Calculated properties

Crystal, Space group, Case, Method, Polycrystalline shear wave velocity [km s⁻¹], θ_D from elastic constants [K], observed
LiSbSe₂, Cmme, -, PET-OMat-S (machine-learned potential), 2.229, 257.9, -
Al3PAs2, P3m1, -, DFT-LDA, 3.586, 426.8, -
Zn₃Zr, Fm3̄m, -, GGA-PBE, 2.000, 263.7, -
ordered Sn₀.₂₅Ge₀.₁₂₅Si₀.₆₂₅, P4̄2m, -, r²SCAN, 3.630, 415.9, -
InN, F4̄3m, -, PET-MAD-S 1.6 (machine-learned potential), 2.779, 371.4, InN (P63mc): Debye temperature = 674 K (300 K)
Al₃SbAs₂, P3m1, -, GGA-PBEsol, 2.985, 338.4, -
InLiO₂, P6̄m2, -, GGA-PBE, 3.021, 431.5, -
ordered HfTa₀.₅Nb₀.₅C₂, Imma, "Imma ordered phase, 62% dissimilar pairs", PET-MAD-S 1.6 (machine-learned potential), 3.725, 540.5, -
ordered GaP₀.₇₅As₀.₂₅, I4̄2m, -, GGA-PBEsol, 3.362, 404.4, -
Zr₃GeO₈, Cmmm, -, GGA-PBEsol, 4.271, 622.1, -
Ti, P6/mmm, -, GGA-PBE, 3.724, 477.9, Ti (P63/mmc): transverse speed of sound = 3.12 km/s (commercially pure); Ti (phase not stated): Debye temperature = 420 K (mostly from low-temperature calorimetry)
AuAg, R-3m, -, GGA-PBE, 1.335, 172.1, -